Relaxed structures from a DFT study of these cases:
- a 2-atom Al cluster on bare rutile TiO2(110)
- a single Al adatom on bare rutile TiO2(110)
- a 3-atom Al cluster on bare rutile TiO2(110)
- a 4-atom Al cluster on bare rutile TiO2(110)
- a 5-atom Al cluster on bare rutile TiO2(110)
- a 6-atom Al cluster on bare rutile TiO2(110)

They can include metastable forms and reference structures, such as a clean host or a free molecule. Learned potentials proposed many of the starting structures, and made any amorphous part.

A slab (Al4H12O78Ti36, net moment 5.7 μB), relaxed in r2SCAN+rVV10 with the first 54 atoms held:
130
Lattice="10.9719 0 0 3.3121 10.4601 0 0 0 28.6" pbc="T T F"
H 0.693 0.504 2
H 3.074 2.247 2
H 5.455 3.991 2
H 7.836 5.734 2
H 10.216 7.477 2
H 12.597 9.221 2
H 6.2 1.511 2.433
O 2.484 1.582 2.391
O 4.865 3.325 2.391
H 8.581 3.255 2.433
H 10.962 4.998 2.433
O 7.245 5.068 2.391
H 2.371 6.741 2.433
O 9.626 6.812 2.391
H 4.751 8.485 2.433
O 12.007 8.555 2.391
H 7.132 10.228 2.433
O 3.415 10.298 2.391
O 6.676 0.872 3.001
O 9.057 2.615 3.001
O 11.438 4.358 3.001
O 2.846 6.102 3.001
O 5.227 7.845 3.001
O 7.608 9.588 3.001
Ti 0 0 4.27
Ti 5.486 0 4.27
O 9.032 0.152 4.27
O 4.321 1.591 4.27
Ti 2.381 1.743 4.27
Ti 7.867 1.743 4.27
O 11.413 1.895 4.27
O 6.701 3.335 4.27
Ti 4.761 3.487 4.27
Ti 10.247 3.487 4.27
O 2.821 3.639 4.27
O 9.082 5.078 4.27
Ti 1.656 5.23 4.27
Ti 7.142 5.23 4.27
O 5.202 5.382 4.27
O 11.463 6.822 4.27
Ti 4.037 6.973 4.27
Ti 9.523 6.973 4.27
O 7.583 7.125 4.27
O 2.871 8.565 4.27
Ti 6.417 8.717 4.27
Ti 11.903 8.717 4.27
O 9.964 8.869 4.27
O 5.252 10.308 4.27
O 6.676 0.872 5.538
O 9.057 2.615 5.538
O 11.438 4.358 5.538
O 2.846 6.102 5.538
O 5.227 7.845 5.538
O 7.608 9.588 5.538
O 0.059 0.05 6.332
O 2.366 1.681 6.336
O 7.231 5.243 6.332
O 9.483 6.948 6.337
O 4.76 3.505 6.362
O 11.939 8.685 6.362
Ti 2.859 6.092 7.3
Ti 3.581 2.464 7.383
Ti 6.113 4.323 7.372
Ti 11.324 4.261 7.368
Ti 5.364 7.93 7.367
Ti 10.591 7.875 7.384
Ti 13.125 9.727 7.374
O 2.38 4.166 7.642
O 4.844 5.966 7.636
O 11.851 6.219 7.646
O 3.336 8.023 7.64
O 8.629 0.661 7.718
O 4.748 1.06 7.728
O 7.082 2.775 7.728
O 9.602 9.414 7.718
Ti 1.21 0.869 7.794
Ti 6.693 0.867 7.81
O 11.041 2.418 7.799
O 9.484 4.543 7.811
Ti 8.354 6.098 7.796
O 7.203 7.639 7.798
O 5.644 9.769 7.809
Ti 9.088 2.62 7.865
Ti 7.596 9.563 7.856
O 2.479 2.098 9.03
O 6.787 5.251 9.025
O 9.908 6.939 9.031
O 3.24 10.094 9.028
O 4.44 3.934 9.216
O 12.25 8.253 9.219
Al 2.554 4.049 9.433
Al 4.902 5.767 9.427
Al 11.794 6.419 9.435
Al 3.166 8.139 9.43
O 2.861 6.094 9.56
O 6.692 0.861 9.71
O 9.12 2.637 9.778
O 11.786 4.595 9.811
O 4.909 7.593 9.797
O 7.573 9.541 9.771
Ti 0.051 0.128 10.838
Ti 2.358 1.599 10.839
Ti 7.298 5.217 10.835
Ti 9.396 6.968 10.84
Ti 4.88 3.337 11.122
Ti 11.813 8.849 11.126
Ti 5.528 0.009 11.163
O 9.137 0.167 11.23
O 4.245 1.557 11.22
Ti 7.853 1.715 11.169
O 11.481 1.956 11.197
O 6.769 3.405 11.225
O 2.765 3.676 11.205
O 9.18 5.096 11.193
O 5.194 5.456 11.199
O 11.5 6.731 11.207
O 7.513 7.086 11.195
O 2.959 8.51 11.202
O 9.925 8.78 11.227
O 5.212 10.229 11.192
Ti 10.157 3.4 11.333
Ti 6.535 8.784 11.326
Ti 12.549 5.152 11.83
Ti 4.143 7.031 11.825
O 6.688 0.862 12.269
O 9.032 2.577 12.362
O 7.658 9.608 12.355
O 5.356 7.92 12.644
O 11.336 4.264 12.651
O 2.861 6.092 12.741

A slab (Al4H12O78Ti36, net moment 9.8 μB), relaxed in r2SCAN+rVV10 with the first 54 atoms held:
130
Lattice="10.9719 0 0 3.3121 10.4601 0 0 0 28.6" pbc="T T F"
H 0.693 0.504 2
H 3.074 2.247 2
H 5.455 3.991 2
H 7.836 5.734 2
H 10.216 7.477 2
H 12.597 9.221 2
H 6.2 1.511 2.433
O 2.484 1.582 2.391
O 4.865 3.325 2.391
H 8.581 3.255 2.433
H 10.962 4.998 2.433
O 7.245 5.068 2.391
H 2.371 6.741 2.433
O 9.626 6.812 2.391
H 4.751 8.485 2.433
O 12.007 8.555 2.391
H 7.132 10.228 2.433
O 3.415 10.298 2.391
O 6.676 0.872 3.001
O 9.057 2.615 3.001
O 11.438 4.358 3.001
O 2.846 6.102 3.001
O 5.227 7.845 3.001
O 7.608 9.588 3.001
Ti 0 0 4.27
Ti 5.486 0 4.27
O 9.032 0.152 4.27
O 4.321 1.591 4.27
Ti 2.381 1.743 4.27
Ti 7.867 1.743 4.27
O 11.413 1.895 4.27
O 6.701 3.335 4.27
Ti 4.761 3.487 4.27
Ti 10.247 3.487 4.27
O 2.821 3.639 4.27
O 9.082 5.078 4.27
Ti 1.656 5.23 4.27
Ti 7.142 5.23 4.27
O 5.202 5.382 4.27
O 11.463 6.822 4.27
Ti 4.037 6.973 4.27
Ti 9.523 6.973 4.27
O 7.583 7.125 4.27
O 2.871 8.565 4.27
Ti 6.417 8.717 4.27
Ti 11.903 8.717 4.27
O 9.964 8.869 4.27
O 5.252 10.308 4.27
O 6.676 0.872 5.538
O 9.057 2.615 5.538
O 11.438 4.358 5.538
O 2.846 6.102 5.538
O 5.227 7.845 5.538
O 7.608 9.588 5.538
O 2.385 1.686 6.325
O 4.831 3.384 6.326
O 7.206 5.175 6.327
O 9.614 6.96 6.331
O 11.979 8.714 6.328
O 3.329 10.396 6.306
Ti 1.205 0.678 7.432
Ti 3.621 2.484 7.414
Ti 9.018 2.579 7.413
Ti 6.063 4.232 7.417
Ti 11.403 4.405 7.407
Ti 8.494 6.041 7.401
Ti 2.816 6.206 7.417
Ti 5.161 7.854 7.413
Ti 7.683 9.631 7.41
Ti 10.856 7.94 7.52
O 2.448 4.199 7.628
O 4.805 5.889 7.619
O 8.697 0.715 7.744
O 11.024 2.425 7.699
O 9.471 4.474 7.746
O 11.836 6.26 7.705
O 7.189 7.647 7.667
O 9.545 9.335 7.676
Ti 13.105 9.616 7.736
O 5.714 9.737 7.708
O 4.743 1.014 7.81
O 7.136 2.738 7.803
O 3.3 8.047 7.85
Ti 6.728 0.773 7.923
O 0.146 0.282 9.039
O 4.628 3.655 9.032
O 11.846 8.625 9.014
O 2.322 1.987 9.062
O 6.913 5.315 9.058
O 9.195 6.886 9.062
Al 2.629 3.97 9.413
Al 4.979 5.665 9.414
Al 11.187 2.273 9.487
Al 7.315 7.453 9.451
O 3.152 5.729 9.722
O 5.455 7.417 9.723
O 6.782 0.659 9.794
O 11.793 4.043 9.757
O 9.455 2.513 9.996
O 7.587 9.169 9.956
Ti 12.004 8.518 10.813
Ti 2.557 1.455 10.936
Ti 4.963 3.165 10.921
Ti 7.3 4.93 10.934
Ti 9.652 6.713 10.862
Ti 3.389 10.184 10.861
O 11.592 6.575 11.129
O 4.441 1.315 11.204
O 0.574 1.736 11.211
O 6.87 3.087 11.24
O 2.945 3.471 11.172
O 5.295 5.184 11.179
O 7.64 6.91 11.195
O 2.966 8.285 11.171
O 10.104 8.563 11.247
Ti 7.923 1.417 11.305
Ti 8.912 10.165 11.255
O 12.484 10.341 11.27
O 9.197 4.912 11.439
O 5.289 10.087 11.36
Ti 1.61 5.026 11.625
Ti 4.06 6.815 11.632
Ti 6.499 8.657 11.646
Ti 10.117 3.246 11.697
O 6.78 0.57 12.361
O 9.027 2.294 12.627
O 2.891 5.875 12.611
O 5.293 7.614 12.616
O 7.763 9.43 12.564
O 11.509 4.122 12.653

A slab (Al4H12O78Ti36, net moment 7.5 μB), relaxed in r2SCAN+rVV10 with the first 54 atoms held:
130
Lattice="10.9719 0 0 3.3121 10.4601 0 0 0 28.6" pbc="T T F"
H 0.693 0.504 2
H 3.074 2.247 2
H 5.455 3.991 2
H 7.836 5.734 2
H 10.216 7.477 2
H 12.597 9.221 2
H 6.2 1.511 2.433
O 2.484 1.582 2.391
O 4.865 3.325 2.391
H 8.581 3.255 2.433
H 10.962 4.998 2.433
O 7.245 5.068 2.391
H 2.371 6.741 2.433
O 9.626 6.812 2.391
H 4.751 8.485 2.433
O 12.007 8.555 2.391
H 7.132 10.228 2.433
O 3.415 10.298 2.391
O 6.676 0.872 3.001
O 9.057 2.615 3.001
O 11.438 4.358 3.001
O 2.846 6.102 3.001
O 5.227 7.845 3.001
O 7.608 9.588 3.001
Ti 0 0 4.27
Ti 5.486 0 4.27
O 9.032 0.152 4.27
O 4.321 1.591 4.27
Ti 2.381 1.743 4.27
Ti 7.867 1.743 4.27
O 11.413 1.895 4.27
O 6.701 3.335 4.27
Ti 4.761 3.487 4.27
Ti 10.247 3.487 4.27
O 2.821 3.639 4.27
O 9.082 5.078 4.27
Ti 1.656 5.23 4.27
Ti 7.142 5.23 4.27
O 5.202 5.382 4.27
O 11.463 6.822 4.27
Ti 4.037 6.973 4.27
Ti 9.523 6.973 4.27
O 7.583 7.125 4.27
O 2.871 8.565 4.27
Ti 6.417 8.717 4.27
Ti 11.903 8.717 4.27
O 9.964 8.869 4.27
O 5.252 10.308 4.27
O 6.676 0.872 5.538
O 9.057 2.615 5.538
O 11.438 4.358 5.538
O 2.846 6.102 5.538
O 5.227 7.845 5.538
O 7.608 9.588 5.538
O 2.476 1.695 6.317
O 4.797 3.386 6.332
O 7.269 5.189 6.272
O 9.643 6.866 6.344
O 3.329 10.276 6.281
O 11.991 8.662 6.367
Ti 1.195 0.708 7.326
Ti 6.137 4.267 7.298
Ti 2.876 6.013 7.289
Ti 9.018 2.608 7.421
Ti 11.429 4.482 7.441
Ti 3.695 2.403 7.462
Ti 5.244 7.877 7.537
Ti 10.672 7.892 7.451
O 9.586 9.393 7.54
O 11.062 2.466 7.602
O 2.471 4.148 7.613
O 4.809 5.833 7.574
O 7.195 7.608 7.599
O 8.729 0.708 7.678
Ti 6.774 0.801 7.727
Ti 8.371 6.065 7.722
Ti 7.622 9.46 7.712
Ti 13.078 9.603 7.676
O 5.709 9.775 7.709
O 4.788 0.987 7.765
O 7.12 2.756 7.763
O 9.489 4.486 7.753
O 12.032 6.334 7.979
O 3.175 7.868 7.995
O 0.133 0.292 8.946
O 6.843 5.177 8.936
O 9.641 7.035 8.91
O 2.347 2.004 9.048
O 4.538 3.707 9.107
O 11.907 8.692 9.076
Al 11.225 2.258 9.386
Al 2.63 3.885 9.413
Al 5.005 5.62 9.356
Al 12.925 7.228 9.441
O 6.858 0.696 9.666
O 11.775 4.029 9.667
O 3.054 5.758 9.691
O 5.262 7.404 9.707
O 7.717 9.401 9.656
O 9.469 2.481 9.867
Ti 9.617 6.746 10.668
Ti 3.448 10.175 10.722
Ti 7.42 5.101 10.751
O 11.721 6.668 10.826
O 2.856 8.252 10.795
Ti 2.585 1.422 10.984
Ti 5.021 3.258 11.034
O 5.3 10.046 10.989
O 4.47 1.461 11.106
Ti 7.981 1.575 11.097
O 0.609 1.744 11.12
O 6.936 3.229 11.08
O 5.338 5.277 11.131
Ti 6.637 8.561 11.086
Ti 11.758 8.877 11.11
Ti 8.93 10.271 11.08
O 2.906 3.561 11.188
O 9.287 4.928 11.213
O 7.716 6.939 11.158
O 9.338 0.047 11.32
O 9.931 8.552 11.264
Ti 4.2 6.947 11.501
Ti 10.226 3.308 11.592
Ti 1.717 5.107 11.625
O 6.884 0.585 12.169
O 7.657 9.511 12.191
O 5.343 7.844 12.397
O 9.057 2.438 12.488
O 2.938 6.053 12.533
O 11.514 4.26 12.61

A slab (Al4H12O78Ti36, net moment 5.2 μB), relaxed in PBEsol with the first 54 atoms held:
130
Lattice="10.9719 0 0 3.3121 10.4601 0 0 0 28.6" pbc="T T F"
H 0.693 0.504 2
H 3.074 2.247 2
H 5.455 3.991 2
H 7.836 5.734 2
H 10.216 7.477 2
H 12.597 9.221 2
H 6.2 1.511 2.433
O 2.484 1.582 2.391
O 4.865 3.325 2.391
H 8.581 3.255 2.433
H 10.962 4.998 2.433
O 7.245 5.068 2.391
H 2.371 6.741 2.433
O 9.626 6.812 2.391
H 4.751 8.485 2.433
O 12.007 8.555 2.391
H 7.132 10.228 2.433
O 3.415 10.298 2.391
O 6.676 0.872 3.001
O 9.057 2.615 3.001
O 11.438 4.358 3.001
O 2.846 6.102 3.001
O 5.227 7.845 3.001
O 7.608 9.588 3.001
Ti 0 0 4.27
Ti 5.486 0 4.27
O 9.032 0.152 4.27
O 4.321 1.591 4.27
Ti 2.381 1.743 4.27
Ti 7.867 1.743 4.27
O 11.413 1.895 4.27
O 6.701 3.335 4.27
Ti 4.761 3.487 4.27
Ti 10.247 3.487 4.27
O 2.821 3.639 4.27
O 9.082 5.078 4.27
Ti 1.656 5.23 4.27
Ti 7.142 5.23 4.27
O 5.202 5.382 4.27
O 11.463 6.822 4.27
Ti 4.037 6.973 4.27
Ti 9.523 6.973 4.27
O 7.583 7.125 4.27
O 2.871 8.565 4.27
Ti 6.417 8.717 4.27
Ti 11.903 8.717 4.27
O 9.964 8.869 4.27
O 5.252 10.308 4.27
O 6.676 0.872 5.538
O 9.057 2.615 5.538
O 11.438 4.358 5.538
O 2.846 6.102 5.538
O 5.227 7.845 5.538
O 7.608 9.588 5.538
O 0.085 0.092 6.349
O 4.754 3.513 6.349
O 7.261 5.277 6.349
O 11.93 8.696 6.346
O 2.319 1.666 6.352
O 9.438 6.93 6.352
Ti 3.554 2.468 7.339
Ti 6.118 4.345 7.333
Ti 2.853 6.112 7.289
Ti 10.567 7.879 7.338
Ti 13.127 9.753 7.331
Ti 11.301 4.265 7.371
Ti 5.369 7.955 7.369
O 2.394 4.219 7.613
O 4.794 5.969 7.61
O 11.883 6.247 7.614
O 3.302 8.004 7.611
O 8.629 0.679 7.698
Ti 6.677 0.878 7.733
O 4.729 1.074 7.705
O 7.084 2.796 7.698
O 7.19 7.652 7.749
O 9.593 9.418 7.705
O 11.033 2.436 7.762
Ti 9.061 2.619 7.847
O 9.476 4.554 7.77
O 5.636 9.781 7.752
Ti 1.196 0.884 7.884
Ti 8.344 6.111 7.882
Ti 7.606 9.59 7.854
O 2.477 2.149 8.997
O 6.746 5.269 8.994
O 9.932 6.951 8.996
O 3.224 10.08 8.993
O 4.439 3.942 9.217
O 12.231 8.285 9.212
Al 2.536 4.072 9.417
Al 4.893 5.794 9.413
Al 11.78 6.43 9.416
Al 3.163 8.159 9.412
O 2.85 6.113 9.557
O 6.676 0.885 9.677
O 9.107 2.654 9.748
O 7.561 9.559 9.744
O 11.765 4.607 9.78
O 4.906 7.619 9.767
Ti 0.071 0.156 10.79
Ti 2.31 1.615 10.794
Ti 7.301 5.27 10.792
Ti 9.368 6.964 10.792
Ti 4.856 3.373 11.026
Ti 11.813 8.855 11.024
Ti 5.531 0.045 11.118
Ti 7.83 1.728 11.117
O 9.097 0.155 11.17
O 4.259 1.616 11.164
O 11.468 1.993 11.217
O 6.712 3.412 11.166
O 2.771 3.704 11.202
O 9.18 5.118 11.209
O 5.171 5.463 11.198
O 11.498 6.77 11.199
O 7.489 7.114 11.216
O 2.927 8.527 11.195
O 9.956 8.82 11.166
O 5.2 10.239 11.209
Ti 10.13 3.413 11.322
Ti 6.536 8.816 11.326
Ti 12.539 5.178 11.818
Ti 4.125 7.052 11.814
O 6.676 0.886 12.235
O 8.99 2.583 12.331
O 7.673 9.653 12.33
O 11.32 4.29 12.628
O 5.34 7.946 12.625
O 2.846 6.12 12.738

A slab (Al4H12O78Ti36, net moment 5.4 μB), relaxed in rev-vdW-DF2 with the first 54 atoms held:
130
Lattice="10.9719 0 0 3.3121 10.4601 0 0 0 28.6" pbc="T T F"
H 0.693 0.504 2
H 3.074 2.247 2
H 5.455 3.991 2
H 7.836 5.734 2
H 10.216 7.477 2
H 12.597 9.221 2
H 6.2 1.511 2.433
O 2.484 1.582 2.391
O 4.865 3.325 2.391
H 8.581 3.255 2.433
H 10.962 4.998 2.433
O 7.245 5.068 2.391
H 2.371 6.741 2.433
O 9.626 6.812 2.391
H 4.751 8.485 2.433
O 12.007 8.555 2.391
H 7.132 10.228 2.433
O 3.415 10.298 2.391
O 6.676 0.872 3.001
O 9.057 2.615 3.001
O 11.438 4.358 3.001
O 2.846 6.102 3.001
O 5.227 7.845 3.001
O 7.608 9.588 3.001
Ti 0 0 4.27
Ti 5.486 0 4.27
O 9.032 0.152 4.27
O 4.321 1.591 4.27
Ti 2.381 1.743 4.27
Ti 7.867 1.743 4.27
O 11.413 1.895 4.27
O 6.701 3.335 4.27
Ti 4.761 3.487 4.27
Ti 10.247 3.487 4.27
O 2.821 3.639 4.27
O 9.082 5.078 4.27
Ti 1.656 5.23 4.27
Ti 7.142 5.23 4.27
O 5.202 5.382 4.27
O 11.463 6.822 4.27
Ti 4.037 6.973 4.27
Ti 9.523 6.973 4.27
O 7.583 7.125 4.27
O 2.871 8.565 4.27
Ti 6.417 8.717 4.27
Ti 11.903 8.717 4.27
O 9.964 8.869 4.27
O 5.252 10.308 4.27
O 6.676 0.872 5.538
O 9.057 2.615 5.538
O 11.438 4.358 5.538
O 2.846 6.102 5.538
O 5.227 7.845 5.538
O 7.608 9.588 5.538
O 0.088 0.07 6.369
O 2.333 1.665 6.371
O 4.761 3.505 6.367
O 7.258 5.264 6.368
O 9.457 6.922 6.371
O 11.941 8.684 6.366
Ti 2.868 6.097 7.304
Ti 3.565 2.46 7.378
Ti 6.124 4.332 7.374
Ti 11.313 4.255 7.379
Ti 5.375 7.941 7.377
Ti 10.584 7.86 7.379
Ti 13.139 9.733 7.374
O 2.399 4.199 7.657
O 4.814 5.961 7.655
O 11.886 6.229 7.662
O 3.32 7.997 7.661
O 8.64 0.667 7.756
Ti 6.688 0.863 7.829
O 4.738 1.062 7.769
O 11.038 2.421 7.802
O 7.094 2.784 7.765
O 9.481 4.536 7.815
O 7.203 7.645 7.79
O 9.604 9.405 7.76
O 5.654 9.773 7.8
Ti 1.208 0.869 7.917
Ti 8.355 6.099 7.915
Ti 9.073 2.606 7.956
Ti 7.619 9.576 7.963
O 2.486 2.128 9.054
O 6.765 5.256 9.052
O 9.938 6.938 9.057
O 3.237 10.07 9.054
O 4.448 3.932 9.273
O 12.25 8.261 9.278
Al 2.545 4.06 9.47
Al 4.904 5.784 9.468
Al 11.798 6.408 9.473
Al 3.181 8.136 9.471
O 2.865 6.095 9.598
O 6.694 0.862 9.776
O 9.124 2.636 9.841
O 11.773 4.585 9.843
O 4.926 7.606 9.834
O 7.577 9.538 9.84
Ti 0.086 0.133 10.865
Ti 2.331 1.6 10.864
Ti 7.312 5.248 10.863
Ti 9.388 6.944 10.866
Ti 4.872 3.354 11.117
Ti 11.829 8.836 11.124
Ti 5.544 0.022 11.238
Ti 7.85 1.71 11.236
O 9.122 0.145 11.271
O 4.268 1.584 11.259
O 11.483 1.973 11.298
O 6.741 3.395 11.261
O 2.777 3.692 11.263
O 9.196 5.094 11.289
O 5.184 5.454 11.26
O 11.518 6.737 11.266
O 7.505 7.096 11.296
O 2.954 8.5 11.263
O 9.959 8.794 11.269
O 5.221 10.217 11.29
Ti 10.16 3.403 11.438
Ti 6.541 8.788 11.445
Ti 12.559 5.159 11.915
Ti 4.141 7.029 11.912
O 6.694 0.866 12.361
O 9.015 2.567 12.452
O 7.685 9.628 12.455
O 11.343 4.27 12.749
O 5.355 7.92 12.749
O 2.866 6.095 12.848

A slab (Al4H12O78Ti36, net moment 4.2 μB), relaxed in PBEsol with the first 54 atoms held:
130
Lattice="10.9719 0 0 3.3121 10.4601 0 0 0 28.6" pbc="T T F"
H 0.693 0.504 2
H 3.074 2.247 2
H 5.455 3.991 2
H 7.836 5.734 2
H 10.216 7.477 2
H 12.597 9.221 2
H 6.2 1.511 2.433
O 2.484 1.582 2.391
O 4.865 3.325 2.391
H 8.581 3.255 2.433
H 10.962 4.998 2.433
O 7.245 5.068 2.391
H 2.371 6.741 2.433
O 9.626 6.812 2.391
H 4.751 8.485 2.433
O 12.007 8.555 2.391
H 7.132 10.228 2.433
O 3.415 10.298 2.391
O 6.676 0.872 3.001
O 9.057 2.615 3.001
O 11.438 4.358 3.001
O 2.846 6.102 3.001
O 5.227 7.845 3.001
O 7.608 9.588 3.001
Ti 0 0 4.27
Ti 5.486 0 4.27
O 9.032 0.152 4.27
O 4.321 1.591 4.27
Ti 2.381 1.743 4.27
Ti 7.867 1.743 4.27
O 11.413 1.895 4.27
O 6.701 3.335 4.27
Ti 4.761 3.487 4.27
Ti 10.247 3.487 4.27
O 2.821 3.639 4.27
O 9.082 5.078 4.27
Ti 1.656 5.23 4.27
Ti 7.142 5.23 4.27
O 5.202 5.382 4.27
O 11.463 6.822 4.27
Ti 4.037 6.973 4.27
Ti 9.523 6.973 4.27
O 7.583 7.125 4.27
O 2.871 8.565 4.27
Ti 6.417 8.717 4.27
Ti 11.903 8.717 4.27
O 9.964 8.869 4.27
O 5.252 10.308 4.27
O 6.676 0.872 5.538
O 9.057 2.615 5.538
O 11.438 4.358 5.538
O 2.846 6.102 5.538
O 5.227 7.845 5.538
O 7.608 9.588 5.538
O 2.405 1.735 6.322
O 4.772 3.473 6.317
O 7.175 5.23 6.321
O 9.531 6.968 6.319
O 11.924 8.704 6.318
O 3.331 10.452 6.316
O 8.64 0.702 7.541
Ti 1.209 0.863 7.473
Ti 3.593 2.612 7.49
Ti 9.061 2.594 7.529
Ti 5.974 4.358 7.461
Ti 11.444 4.358 7.488
Ti 2.876 6.105 7.505
Ti 8.356 6.099 7.505
Ti 10.719 7.837 7.482
Ti 7.606 9.575 7.518
Ti 13.112 9.58 7.467
Ti 6.699 0.873 7.551
O 4.748 1.033 7.604
O 11.017 2.449 7.575
O 7.126 2.772 7.552
O 2.415 4.184 7.574
O 9.499 4.505 7.582
O 4.81 5.938 7.553
O 11.887 6.255 7.567
O 7.186 7.678 7.59
O 3.289 7.995 7.582
O 9.569 9.429 7.588
O 5.667 9.737 7.566
Ti 5.241 7.838 7.692
O 2.389 1.718 8.864
O 4.794 3.5 8.862
O 7.144 5.212 8.878
O 9.563 6.965 8.876
O 11.909 8.736 8.867
O 3.324 10.446 8.875
O 2.915 6.074 9.544
O 6.769 0.939 9.633
O 9.014 2.535 9.618
O 11.415 4.357 9.572
O 5.218 7.839 9.647
O 7.556 9.587 9.552
Ti 5.378 0.152 10.572
Ti 2.387 1.687 10.647
Ti 1.825 5.12 10.612
Ti 11.956 8.774 10.643
Ti 10.254 3.288 10.665
Ti 4.812 3.53 10.658
Ti 7.061 5.216 10.666
Ti 9.459 6.98 10.682
Ti 3.328 10.431 10.667
O 4.311 1.637 10.99
O 11.453 1.879 11.005
O 2.833 3.581 10.982
O 11.496 6.89 11.047
O 7.598 7.1 11.013
O 2.851 8.578 11.037
O 9.097 0.17 11.111
O 6.686 3.332 11.123
O 9.061 5.098 11.061
O 5.176 5.369 11.093
Ti 4.077 7.021 11.069
Ti 6.413 8.712 11.071
O 9.987 8.871 11.052
O 5.258 10.332 11.089
Ti 7.822 1.706 11.196
O 2.668 6.084 12.123
O 7.755 9.594 12.107
O 6.662 0.613 12.242
O 9.146 2.922 12.243
O 5.235 7.851 12.177
O 11.356 4.582 12.269
Al 9.601 4.653 12.807
Al 11.964 6.268 12.803
Al 9.414 9.374 12.778
Al 9.887 7.091 13.994

A slab (Al4H12O78Ti36, net moment 4.4 μB), relaxed in rev-vdW-DF2 with the first 54 atoms held:
130
Lattice="10.9719 0 0 3.3121 10.4601 0 0 0 28.6" pbc="T T F"
H 0.693 0.504 2
H 3.074 2.247 2
H 5.455 3.991 2
H 7.836 5.734 2
H 10.216 7.477 2
H 12.597 9.221 2
H 6.2 1.511 2.433
O 2.484 1.582 2.391
O 4.865 3.325 2.391
H 8.581 3.255 2.433
H 10.962 4.998 2.433
O 7.245 5.068 2.391
H 2.371 6.741 2.433
O 9.626 6.812 2.391
H 4.751 8.485 2.433
O 12.007 8.555 2.391
H 7.132 10.228 2.433
O 3.415 10.298 2.391
O 6.676 0.872 3.001
O 9.057 2.615 3.001
O 11.438 4.358 3.001
O 2.846 6.102 3.001
O 5.227 7.845 3.001
O 7.608 9.588 3.001
Ti 0 0 4.27
Ti 5.486 0 4.27
O 9.032 0.152 4.27
O 4.321 1.591 4.27
Ti 2.381 1.743 4.27
Ti 7.867 1.743 4.27
O 11.413 1.895 4.27
O 6.701 3.335 4.27
Ti 4.761 3.487 4.27
Ti 10.247 3.487 4.27
O 2.821 3.639 4.27
O 9.082 5.078 4.27
Ti 1.656 5.23 4.27
Ti 7.142 5.23 4.27
O 5.202 5.382 4.27
O 11.463 6.822 4.27
Ti 4.037 6.973 4.27
Ti 9.523 6.973 4.27
O 7.583 7.125 4.27
O 2.871 8.565 4.27
Ti 6.417 8.717 4.27
Ti 11.903 8.717 4.27
O 9.964 8.869 4.27
O 5.252 10.308 4.27
O 6.676 0.872 5.538
O 9.057 2.615 5.538
O 11.438 4.358 5.538
O 2.846 6.102 5.538
O 5.227 7.845 5.538
O 7.608 9.588 5.538
O 2.403 1.734 6.334
O 4.772 3.476 6.33
O 7.168 5.229 6.332
O 9.531 6.97 6.328
O 11.926 8.706 6.33
O 3.33 10.453 6.33
Ti 1.208 0.864 7.498
Ti 3.592 2.613 7.514
Ti 5.971 4.358 7.488
Ti 11.441 4.36 7.498
Ti 2.876 6.105 7.518
Ti 8.351 6.1 7.52
Ti 10.72 7.841 7.5
Ti 7.605 9.575 7.534
Ti 13.114 9.582 7.495
O 8.64 0.702 7.568
Ti 6.697 0.874 7.575
O 4.745 1.031 7.624
O 11.018 2.45 7.599
Ti 9.061 2.596 7.566
O 7.123 2.772 7.578
O 2.415 4.187 7.597
O 9.499 4.509 7.596
O 4.81 5.938 7.585
O 11.887 6.258 7.587
O 7.185 7.677 7.617
O 3.29 7.997 7.61
O 9.568 9.427 7.61
O 5.666 9.737 7.597
Ti 5.239 7.839 7.765
O 2.39 1.723 8.902
O 4.79 3.496 8.9
O 7.153 5.212 8.913
O 9.561 6.964 8.908
O 11.905 8.73 8.907
O 3.323 10.448 8.913
O 9.02 2.554 9.649
O 11.407 4.368 9.612
O 2.905 6.085 9.589
O 7.568 9.579 9.599
O 6.767 0.929 9.677
O 5.221 7.835 9.7
Ti 5.391 0.138 10.626
Ti 2.39 1.695 10.695
Ti 10.251 3.303 10.719
Ti 4.808 3.526 10.706
Ti 1.811 5.141 10.658
Ti 7.072 5.219 10.712
Ti 9.481 6.98 10.713
Ti 11.955 8.774 10.692
Ti 3.326 10.429 10.715
O 4.315 1.631 11.048
O 2.826 3.59 11.032
O 11.453 1.885 11.058
O 9.071 5.093 11.145
O 5.182 5.369 11.144
O 11.494 6.873 11.135
O 7.607 7.099 11.072
O 2.858 8.576 11.102
Ti 6.427 8.712 11.147
O 9.983 8.871 11.135
O 5.263 10.331 11.132
O 9.094 0.174 11.164
O 6.687 3.329 11.173
Ti 4.077 7.015 11.151
Ti 7.824 1.708 11.275
O 2.681 6.077 12.202
O 7.752 9.594 12.195
O 6.664 0.623 12.331
O 9.136 2.899 12.315
O 5.241 7.849 12.261
O 11.347 4.573 12.372
Al 9.586 4.631 12.901
Al 11.985 6.242 12.908
Al 9.413 9.387 12.873
Al 9.907 7.094 14.107
